{"formula": "BeK₂Cs₂As₂", "sg": "R-3m", "xc": "r²SCAN", "enthalpy of formation [eV per atom]": -0.56}
{"formula": "PbCaAgNaCl₆", "sg": "R3", "xc": "LDA", "enthalpy of formation [eV per atom]": -1.77}
{"formula": "ScLaSe₂", "sg": "R-3m", "xc": "AM05", "remark": "doubtful: it includes the strain energy of another functional's geometry", "enthalpy of formation [eV per atom]": -1.83}
{"formula": "Sr2AuIn3", "sg": "Cm", "xc": "r²SCAN", "enthalpy of formation [eV per atom]": -0.66}
{"formula": "Al₄GaP₅", "sg": "I-4", "xc": "PET-MAD-S 1.6 (machine-learned potential)", "enthalpy of formation [eV per atom]": -0.69}
{"formula": "Al₅Co₄Ta", "sg": "P4/mmm", "xc": "r²SCAN", "enthalpy of formation [eV per atom]": -0.49}
{"formula": "Ga₂Au₂LaSr", "sg": "P-3m1", "xc": "BLYP", "enthalpy of formation [eV per atom]": -0.78}
{"formula": "ScNiGe", "sg": "P-62m", "xc": "HSE06", "remark": "doubtful: it includes the strain energy of another functional's geometry", "enthalpy of formation [eV per atom]": -0.83}
{"formula": "Bi₄PtPd₃Gd₄", "sg": "P-43m", "xc": "r²SCAN", "enthalpy of formation [eV per atom]": -1.04}
{"formula": "Hg₄Se₂STe", "sg": "Amm2", "xc": "r²SCAN", "enthalpy of formation [eV per atom]": -0.21}
{"formula": "TlGaSrS₄", "sg": "P4/nbm", "xc": "r2SCAN+D3(BJ)-ATM+SOC", "enthalpy of formation [eV per atom]": -1.10}
{"formula": "CdHg2ZnTe4", "sg": "R3m", "xc": "PBEsol", "enthalpy of formation [eV per atom]": -0.25}
{"formula": "BiCs₄Sb₃N₄", "sg": "Cm", "xc": "PET-OMAD-S (machine-learned potential)", "enthalpy of formation [eV per atom]": -0.29}
{"formula": "GaInSe₃", "sg": "Cc", "xc": "TPSS", "remark": "doubtful: it includes the strain energy of another functional's geometry", "enthalpy of formation [eV per atom]": -0.56}
{"formula": "TiK₂Cs₂Te₄", "sg": "C222", "xc": "MS2", "remark": "doubtful: it includes the strain energy of another functional's geometry", "enthalpy of formation [eV per atom]": -0.98}
{"formula": "Sn2PtS3Se3", "sg": "P3m1", "xc": "PET-OMat-S+D3(BJ) (machine-learned potential)", "enthalpy of formation [eV per atom]": -0.43}